Calculated properties

harmonic transition-state theory on r2SCAN+rVV10//rev-vdW-DF2 gives Ir(CH₂CHCH₂)₃* dissociation to Ir(CH₂CHCH₂)₂(CH₂CHCH)* + H* on O/Ir(111) with 5.0 O atoms/nm² (A = 1.61 nm²) (remark: the same calculation in rev-vdW-DF2 missed its lab check on clean surfaces' barriers; the barrier may be far too high, as the top wasn't joined to the reactant; the barrier may be too low, as DFT didn't follow the whole path; no saddle, as the path falls straight to the products; may be too fast, as any rise to the separated fragments isn't counted) a log10 of the forward rate constant in s⁻¹ at 200 °C of 11.6, a log10 of the forward rate constant in s⁻¹ at 300 °C of 11.7 and a log10 of the forward rate constant in s⁻¹ at 400 °C of 11.9. optB88-vdW on rev-vdW-DF2 geometries gives an ordered monolayer of the thiol C8H18S (R-SH → RS* + H*, R = octyl, H* on a surface anion) on clean β-Ga₂O₃ (010) surface (remark: this kind of calculation missed its lab check) an optimal packing density among 1.46, 2.91 and 4.37 (lowest energy per molecule) of 1.46 molecules/nm². HISS predicts that Ge on Si's site near the interface of HfO2/SiO2 on Si(001) (1.2 Å into the amorphous SiO2 from interface 2, the first interface of SiO2 with HfO2, at a site bonded to 4 O) (remark: one site in one model; one charge is only metastable; includes a wider rearrangement of the stack; the same calculation in HSE06 missed its lab check) has an energy of the 0/-1 charge transition level above the valence-band maximum of silicon of 1.82 eV. PBEsol predicts that the band of the Si-O stretch of OH bonded to Si (mixed with the bend of OH bonded to Si; motion of the slab's own bonds; the lower in wavenumber of 2 such; one mode per cell) at the reacting site after the step O-H* + Hf(MeCp)2Me(OMe) → O-Hf(MeCp)2Me* + MeOH on (101) surface of α-cristobalite SiO₂ with 4.9 Q³ silanols/nm² (simulation cell of 1.6 nm²) (remark: not checked against measurements; the product may have lower forms; rough, from few k-points) has an IR band intensity per simulation cell (sum over both field directions parallel to the surface) of 82 km/mol. PBEsol at r2SCAN's lattice predicts that Ga-site Li (LiGa) in wurtzite gallium mononitride (No. 186) (defect charge -2, point group C3v) has a ⟨d(Li–N)⟩ over 4 N neighbors of the defect Li of 2.027 Å. HSE06 predicts that Sb on Cd's site in zinc-blende CdTe (F-43m) (net spin 0 μB at charge +1 and 1 μB at charge 0) (remark: from an extrapolated curve; such values missed their lab check) has an E(q = 0, R_eq of q = +1) − E(q = 0, R_eq of q = 0) of 0.73 eV. DD-PBE0 on HSE06 geometries predicts that a pair made of an O-site vacancy and Hf-site Si (VO–SiHf) in HfO₂ (hafnium(IV) oxide) (No. 29) (charge +1, spin 1/2, on the O site with 4 Hf at a mean 2.18 Å, about C1 symmetry, nucleus: Si with 5 O at 1.74 to 1.86 Å, part of the defect, 3.77 Å from the atom with the most spin) (remark: the electron may be partly the host's own; the isotropic part lacks core polarization) has a ²⁹Si isotropic hf coupling (A_xx + A_yy + A_zz)/3 of -6.96 MHz and a ²⁹Si anisotropic HFCC A_aniso (A∥ = A_iso + 2A_aniso) of -0.38 MHz. HSE06 on r2SCAN geometries gives an O atom (bonded to 1 In and 2 Ga; to 1 In and 3 Ga without the defect; 3.24 Å from the defect) at an O vacancy holding two H (charge 0; as two H on metals; the missing O was bonded to 3 Ga; nearest metals Ga at 2.0 Å, Ga at 2.1 Å, Ga at 2.5 Å, Ga at 3.4 Å and In at 3.5 Å) in amorphous In-Ga oxide (In:Ga = 1:5) (remark: such values missed their lab check; a learned potential made the glass) a ¹⁷O quadrupolar coupling constant C_Q of 4.25 MHz. PBEsol on HSE06 geometries gives a Si vacancy (charge 0; 2.1 Å into the Si from the interface; nearest its centre are Si at 1.3 Å, Si at 2.1 Å and Si at 2.2 Å) in a stack of compressively strained SiO₂/Si(001) (1.5% biaxial) (remark: atoms' shifts narrowly missed their lab check; one small model of the interface) an initial-state Si 2p BE shift due to the defect for the atom with the higher of 2 distinct values 3.9 Å from its center of 0.06 eV, an initial-state O 1s binding energy shift due to the defect, for a single atom 4.0 Å from the defect centre of -0.09 eV, a defect-induced ΔE_B(Si 2p) (initial state, one atom 4.0 Å from the defect center, lower of 2 distinct values there) of -0.17 eV, an initial-state Si 2p BE shift due to the defect for the atom with the higher of 2 distinct values 4.0 Å from its center of -0.02 eV and an initial-state Si 2p binding energy shift due to the defect, for a single atom 4.1 Å from the defect centre of 0.09 eV. transition-state theory on RPBE//r2SCAN+rVV10 predicts that the reaction O-Ti(OiPr)3* → O-TiH(OiPr)2* + Me2C=O (β-hydride elimination; following O-H* + Ti(OiPr)4 → O-Ti(OiPr)3* + iPrOH; the grafted Ti is bonded to one O and one OH of the surface) on hydroxylated anatase TiO₂(001) with 4.7×10¹⁴ cm⁻² terminal OH groups (surface supercell of 1.28 nm²) (remark: not checked against measurements; the saddle may be that of another motion) has a decadic logarithm of the kinetic constant for passing over the barrier, k in s⁻¹, at 100 °C of -17.7, a decadic logarithm of the kinetic constant for passing over the barrier, k in s⁻¹, at 200 °C of -11.2, a decadic logarithm of the kinetic constant for passing over the barrier, k in s⁻¹, at 300 °C of -6.9 and a decadic logarithm of the kinetic constant for passing over the barrier, k in s⁻¹, at 400 °C of -3.9. HSE06 ΔSCF on r2SCAN geometries predicts that Al-site K (KAl) in 2H-aluminium nitride (charge -2, atom: N with 3 Al at 1.79 to 1.80 Å and 1 K at 2.37 Å, 2.4 Å from the defect) (remark: such values missed their lab check) has an E_B(N 1s) − E_B(N 1s, perfect crystal) of -2.45 eV. r2SCAN predicts that SrF₂ (strontium difluoride) (No. 225) (cubic fluorite phase, [110] tensile loading, zero lateral and shear stresses) (remark: past the first instability in r2SCAN) has a strain energy at 15% tensile strain of 81.8 meV per atom, a strain energy at 17.5% tensile strain of 106.2 meV per atom, a strain energy at 20% tensile strain of 131.8 meV per atom, a strain energy at 22.5% tensile strain of 158.4 meV per atom, a strain energy at 25% tensile strain of 185.4 meV per atom and a strain energy at 27.5% tensile strain of 212.4 meV per atom. r2SCAN with HSE06 band edges gives Fe on Pb's site in Pb2ZrTiO6 (R3m) (on the 3a site with 9 O neighbours at a mean 2.77 Å) (remark: a lower state may be missing; the carriers may be the host's own; a charge may not be stable; this method missed its lab check) a lowest thermodynamically stable charge state of -2 e. HSE06 ΔSCF on r2SCAN geometries predicts that the nearest metal to an H on metal at an O vacancy holding two H (charge 0) in In-Zn-O in the amorphous phase (In:Zn at. ratio 1:1) (remark: not checked against measurements; a learned potential made the glass; some sites aren't minima in HSE06; some sites include a lasting rearrangement of the glass) has a mean shift in In 3d core-electron binding energy (ΔCEBE) across 8 sites where the atom is indium, measured from that element's average in the defect-free film of -0.02 eV, an In 3d XPS binding-energy shift from the element's average in the defect-free film (lowest of 8 sites occupied by In) of -0.20 eV, a highest indium 3d binding-energy shift among the 8 sites occupied by indium, with that element's mean in the defect-free film taken as zero of 0.18 eV, a 1-standard-deviation spread of the In 3d XPS chemical shift over the 8 sites at which that atom is indium of 0.13 eV, a mean shift in Zn 2p core-electron binding energy (ΔCEBE) across 5 sites where the atom is zinc, measured from that element's average in the defect-free film of 0.10 eV and a Zn 2p XPS binding-energy shift from the element's average in the defect-free film (lowest of 5 sites occupied by Zn) of -0.21 eV. RPBE//rev-vdW-DF2 gives the reaction Ni(iPr-amd)2* → Ni(iPr-amd)* + iPr-amd* on Al/Ni-terminated NiAl(110) precovered with 2.4 CH3 per nm² (1.64 nm² cell, iPr-amd: N,N'-diisopropylacetamidinate) (remark: the clean surface was searched harder than the layer; only an estimate, as no saddle converged; it binds differently on the clean surface) a transition-state energy relative to that on the clean surface, both referenced to the gas phase of 0.63 eV. r2SCAN molecular dynamics gives the recoil ejection of Cl from the surface of OH-bearing amorphous InGaZnO₄ in reconstructed form, with HCl added at 0.9 per nm² (PKA: outermost Cl with 1 Cl–In bond to the surface, E_PKA = 4.817 eV, direction: outward normal, cell: 1.16 nm², temperature: 0 K, one trajectory) (remark: a learned potential made the glass) a maximum attractive force on the departing Cl atom of 1.71 eV/Å, a chlorine height increase Δh at peak force of 0.73 Å, an exit angle relative to the surface normal as the chlorine breaks free of 16 deg, a parallel kinetic energy E_∥ of Cl on clearing the surface of 0.13 eV, an E_kin of the slab at the instant the ejected Cl clears the surface of 0.16 eV and a Δr_max of the slab atoms as the ejected Cl comes clear of 0.96 Å.